Relaxed structures from a DFT study of CH3 adsorbed on Si-terminated MnP-type RhSi(011) (axes b < a < c) precovered with 8.8 Cl per nm²

They can include metastable forms and reference structures, such as a clean host or a free molecule. Learned potentials proposed many of the starting structures, and made any amorphous part.

A slab (CCl14H3Rh48Si48), relaxed in rev-vdW-DF2 with the first 48 atoms held:
114
Lattice="13.2151 0 0 -5.5688 11.9845 0 0 0 22.5" pbc="T T F"
Si 12.645 1.027 6
Si 5.431 1.414 6
Si 7.949 4.023 6
Si 0.735 4.41 6
Si 3.253 7.019 6
Si 9.255 7.406 6
Si -1.443 10.016 6
Si 4.559 10.403 6
Rh 10.353 0.718 6.726
Rh 1.421 2.201 6.726
Rh 5.657 3.714 6.726
Rh 9.94 5.197 6.726
Rh 0.961 6.71 6.726
Rh 5.244 8.194 6.726
Rh -3.735 9.707 6.726
Rh 0.548 11.19 6.726
Rh 3.475 0.243 6.992
Rh 7.711 1.756 6.992
Rh -1.221 3.239 6.992
Rh 3.015 4.752 6.992
Rh 7.298 6.235 6.992
Rh -1.681 7.748 6.992
Rh 2.602 9.231 6.992
Rh 6.838 10.744 6.992
Si 3.701 2.543 7.718
Si 9.702 2.93 7.718
Si -0.995 5.539 7.718
Si 5.006 5.926 7.718
Si 7.524 8.535 7.718
Si 0.31 8.922 7.718
Si 2.828 11.531 7.718
Si -4.386 11.918 7.718
Si 0.161 2.173 8.795
Si 6.162 2.559 8.795
Si 8.68 5.169 8.795
Si 1.466 5.556 8.795
Si 3.984 8.165 8.795
Si -3.23 8.552 8.795
Si -0.712 11.161 8.795
Si 5.289 11.548 8.795
Rh 6.848 0.35 9.521
Rh 11.084 1.863 9.521
Rh 2.152 3.346 9.521
Rh 6.388 4.859 9.521
Rh -2.544 6.343 9.521
Rh 1.692 7.856 9.521
Rh 5.975 9.339 9.521
Rh -3.004 10.852 9.521
Rh -0.446 4.414 9.74
Rh 4.237 1.408 9.799
Rh 8.445 2.938 9.795
Rh 3.752 5.933 9.786
Rh 8.062 7.396 9.784
Rh -0.941 8.929 9.791
Rh 3.364 10.396 9.792
Rh 7.566 11.908 9.76
Si 9.113 0.738 10.514
Si 1.953 1.057 10.514
Si 4.398 3.724 10.519
Si 10.494 4.068 10.482
Si -0.291 6.715 10.503
Si 5.788 7.057 10.511
Si 8.232 9.714 10.504
Si 1.093 10.056 10.514
Si 5.679 0.414 11.609
Si 11.672 0.847 11.649
Si 0.927 3.377 11.645
Si 6.935 3.789 11.601
Si 9.49 6.373 11.605
Si 2.238 6.791 11.597
Si 4.779 9.385 11.594
Si -2.438 9.788 11.596
Rh -1.384 3.151 12.198
Rh 3.374 0.081 12.315
Rh 7.653 1.587 12.33
Rh 2.923 4.578 12.29
Rh 7.172 6.079 12.295
Rh -1.768 7.571 12.283
Rh 2.483 9.069 12.306
Rh 6.77 10.581 12.268
Rh 0.731 1.131 12.463
Rh 5.002 2.612 12.499
Rh 9.209 4.143 12.466
Rh 0.294 5.605 12.473
Rh 4.527 7.138 12.482
Rh 8.83 8.598 12.478
Rh -0.154 10.137 12.487
Rh 4.138 11.574 12.453
Si 9.945 1.976 13.296
Si 2.739 2.234 13.332
Si 5.111 4.951 13.342
Si 0.424 7.942 13.327
Si 6.602 8.227 13.332
Si -4.243 10.917 13.3
Si 1.922 11.236 13.339
Si -1.909 5.18 13.413
Cl 6.406 1.982 14.407
Cl 1.653 4.948 14.383
Cl 8.048 5.088 14.381
Cl -3.001 7.885 14.386
Cl 3.363 8.106 14.391
Cl 5.53 10.957 14.358
Cl -1.334 11.1 14.396
C -1.814 5.107 15.288
Cl 10.034 1.946 15.366
Cl 2.713 2.132 15.397
Cl 4.992 4.958 15.403
Cl 0.332 7.993 15.397
Cl 6.661 8.13 15.393
Cl -4.426 11.006 15.356
Cl 1.999 11.15 15.4
H -1.25 4.191 15.526
H 10.405 5.05 15.745
H -1.272 5.976 15.679

A slab (CCl14H3Rh48Si48), relaxed in rev-vdW-DF2 with the first 48 atoms held:
114
Lattice="13.2151 0 0 -5.5688 11.9845 0 0 0 22.5" pbc="T T F"
Si 12.645 1.027 6
Si 5.431 1.414 6
Si 7.949 4.023 6
Si 0.735 4.41 6
Si 3.253 7.019 6
Si 9.255 7.406 6
Si -1.443 10.016 6
Si 4.559 10.403 6
Rh 10.353 0.718 6.726
Rh 1.421 2.201 6.726
Rh 5.657 3.714 6.726
Rh 9.94 5.197 6.726
Rh 0.961 6.71 6.726
Rh 5.244 8.194 6.726
Rh -3.735 9.707 6.726
Rh 0.548 11.19 6.726
Rh 3.475 0.243 6.992
Rh 7.711 1.756 6.992
Rh -1.221 3.239 6.992
Rh 3.015 4.752 6.992
Rh 7.298 6.235 6.992
Rh -1.681 7.748 6.992
Rh 2.602 9.231 6.992
Rh 6.838 10.744 6.992
Si 3.701 2.543 7.718
Si 9.702 2.93 7.718
Si -0.995 5.539 7.718
Si 5.006 5.926 7.718
Si 7.524 8.535 7.718
Si 0.31 8.922 7.718
Si 2.828 11.531 7.718
Si -4.386 11.918 7.718
Si 0.161 2.173 8.795
Si 6.162 2.559 8.795
Si 8.68 5.169 8.795
Si 1.466 5.556 8.795
Si 3.984 8.165 8.795
Si -3.23 8.552 8.795
Si -0.712 11.161 8.795
Si 5.289 11.548 8.795
Rh 6.848 0.35 9.521
Rh 11.084 1.863 9.521
Rh 2.152 3.346 9.521
Rh 6.388 4.859 9.521
Rh -2.544 6.343 9.521
Rh 1.692 7.856 9.521
Rh 5.975 9.339 9.521
Rh -3.004 10.852 9.521
Rh 3.755 5.95 9.741
Rh 4.236 1.406 9.796
Rh 8.444 2.937 9.789
Rh -0.47 4.39 9.758
Rh 8.057 7.403 9.794
Rh -0.945 8.931 9.799
Rh 3.363 10.398 9.785
Rh 7.571 11.925 9.789
Si 9.095 0.735 10.519
Si 1.958 1.083 10.514
Si 4.397 3.738 10.479
Si 10.476 4.068 10.498
Si -0.299 6.711 10.512
Si 5.777 7.058 10.508
Si 8.222 9.723 10.515
Si 1.087 10.055 10.517
Si 5.647 0.399 11.602
Si 11.614 0.8 11.601
Si 0.98 3.446 11.65
Si 6.926 3.79 11.598
Si 9.464 6.404 11.595
Si 2.236 6.76 11.644
Si 4.779 9.384 11.595
Si -2.456 9.818 11.609
Rh 2.998 4.565 12.199
Rh 3.345 0.12 12.331
Rh 7.626 1.573 12.301
Rh -1.34 3.108 12.252
Rh 7.173 6.072 12.3
Rh -1.785 7.585 12.313
Rh 2.481 9.077 12.287
Rh 6.745 10.564 12.3
Rh 0.664 1.137 12.449
Rh 5.004 2.611 12.468
Rh 9.208 4.125 12.471
Rh 0.284 5.635 12.46
Rh 4.524 7.133 12.479
Rh 8.82 8.618 12.486
Rh -0.178 10.132 12.497
Rh 4.13 11.601 12.482
Si 2.723 2.357 13.3
Si 5.07 4.949 13.35
Si -1.961 5.241 13.281
Si 0.437 7.921 13.332
Si 6.591 8.22 13.342
Si -4.273 10.97 13.335
Si 1.9 11.222 13.335
Si 9.816 1.959 13.403
Cl 6.346 1.963 14.384
Cl -0.532 2.112 14.355
Cl 8.048 5.086 14.389
Cl -3.019 7.971 14.394
Cl 3.343 8.097 14.379
Cl 5.491 10.923 14.39
Cl -1.335 11.145 14.408
C 9.734 1.99 15.283
Cl -1.754 5.15 15.344
Cl 2.623 2.427 15.36
Cl 4.972 4.978 15.409
Cl 0.349 7.878 15.396
Cl 6.658 8.117 15.403
Cl -4.388 10.997 15.396
Cl 1.966 11.127 15.403
H 8.672 2.045 15.558
H 10.18 1.086 15.717
H 10.252 2.877 15.667

A slab (CCl14H3Rh48Si48), relaxed in rev-vdW-DF2 with the first 48 atoms held:
114
Lattice="13.2151 0 0 -5.5688 11.9845 0 0 0 22.5" pbc="T T F"
Si 12.645 1.027 6
Si 5.431 1.414 6
Si 7.949 4.023 6
Si 0.735 4.41 6
Si 3.253 7.019 6
Si 9.255 7.406 6
Si -1.443 10.016 6
Si 4.559 10.403 6
Rh 10.353 0.718 6.726
Rh 1.421 2.201 6.726
Rh 5.657 3.714 6.726
Rh 9.94 5.197 6.726
Rh 0.961 6.71 6.726
Rh 5.244 8.194 6.726
Rh -3.735 9.707 6.726
Rh 0.548 11.19 6.726
Rh 3.475 0.243 6.992
Rh 7.711 1.756 6.992
Rh -1.221 3.239 6.992
Rh 3.015 4.752 6.992
Rh 7.298 6.235 6.992
Rh -1.681 7.748 6.992
Rh 2.602 9.231 6.992
Rh 6.838 10.744 6.992
Si 3.701 2.543 7.718
Si 9.702 2.93 7.718
Si -0.995 5.539 7.718
Si 5.006 5.926 7.718
Si 7.524 8.535 7.718
Si 0.31 8.922 7.718
Si 2.828 11.531 7.718
Si -4.386 11.918 7.718
Si 0.161 2.173 8.795
Si 6.162 2.559 8.795
Si 8.68 5.169 8.795
Si 1.466 5.556 8.795
Si 3.984 8.165 8.795
Si -3.23 8.552 8.795
Si -0.712 11.161 8.795
Si 5.289 11.548 8.795
Rh 6.848 0.35 9.521
Rh 11.084 1.863 9.521
Rh 2.152 3.346 9.521
Rh 6.388 4.859 9.521
Rh -2.544 6.343 9.521
Rh 1.692 7.856 9.521
Rh 5.975 9.339 9.521
Rh -3.004 10.852 9.521
Rh -0.447 4.41 9.736
Rh 4.237 1.409 9.794
Rh 8.442 2.934 9.793
Rh 3.75 5.933 9.784
Rh 8.05 7.386 9.764
Rh -0.942 8.926 9.796
Rh 3.361 10.396 9.791
Rh 7.567 11.905 9.762
Si 9.111 0.737 10.513
Si 1.951 1.059 10.509
Si 4.399 3.725 10.516
Si 10.487 4.074 10.471
Si -0.293 6.717 10.492
Si 5.783 7.059 10.505
Si 8.233 9.697 10.515
Si 1.085 10.056 10.513
Si 5.675 0.412 11.606
Si 11.665 0.85 11.649
Si 0.924 3.388 11.644
Si 6.931 3.79 11.601
Si 9.475 6.402 11.608
Si 2.23 6.799 11.595
Si 4.769 9.389 11.588
Si -2.446 9.781 11.613
Rh -1.388 3.159 12.193
Rh 3.372 0.093 12.31
Rh 7.644 1.582 12.329
Rh 2.921 4.585 12.283
Rh 7.173 6.097 12.285
Rh 2.476 9.073 12.302
Rh 6.762 10.583 12.275
Rh 9.192 4.131 12.446
Rh -1.828 7.564 12.359
Rh 0.722 1.142 12.454
Rh 5.001 2.616 12.496
Rh 0.296 5.631 12.468
Rh 4.518 7.139 12.475
Rh 8.826 8.629 12.504
Rh -0.172 10.129 12.485
Rh 4.136 11.576 12.45
Si 9.934 1.979 13.297
Si 2.732 2.246 13.327
Si 5.113 4.958 13.333
Si -1.932 5.222 13.316
Si 6.571 8.243 13.312
Si -4.25 10.942 13.287
Si 1.92 11.236 13.334
Si 0.396 7.946 13.354
C -2.753 8.017 14.287
Cl 6.423 2.017 14.407
Cl 1.674 4.959 14.374
Cl 8.116 5.171 14.375
H 9.336 7.974 14.37
Cl 3.354 8.107 14.385
Cl 5.525 10.96 14.36
Cl -1.272 11.192 14.398
H -2.391 8.988 14.626
H -2.449 7.24 14.992
Cl 10.014 1.923 15.358
Cl 2.704 2.141 15.39
Cl -1.822 5.027 15.382
Cl 5.026 4.96 15.394
Cl 0.338 7.955 15.422
Cl 6.659 8.135 15.379
Cl -4.391 10.99 15.352
Cl 1.992 11.152 15.395
